First-principles data

O-vacancy defect near the SiO2–4H-SiC(1-100) interface, z = 1.3 Å into a-SiO2 (z = 0 at interface 1), bonding neighbors: 2 Si by hybrid DFT (HSE06) (remark: one site in one model; shallow levels aren't counted) -> most stable charge state from the VBM to the CBM of 4H-SiC 0.00 e